F8 K2 Mn3 in C2/m, monoclinic by r2SCAN+U shifted to the HSE06 gap → direct absorption edge (α = 1 μm⁻¹) 5.90 eV, calculated blueshift of the absorption onset from the bandgap 1.56 eV, direct absorption edge (α = 10 μm⁻¹) 8.50 eV, direct-transition absorption coefficient α(589 nm) 0.00 per μm, photovoltaic efficiency limit of a 0.5 μm film from direct optical transitions 0.0 %
Cu1 Mn1 Zr4 in P4/mcc, tetragonal by r2SCAN → largest magnetic moment from the spin density integrated over an atomic sphere 3.07 Bohr magnetons
ZnSe3O9 in Cc by HSE06 → calculated smallest direct gap 4.97 eV, calculated fundamental gap including spin–orbit effects 4.84 eV
Ir5 La8 Ru1 in I-4, tetragonal by r2SCAN → mass density 9.99 g/cm3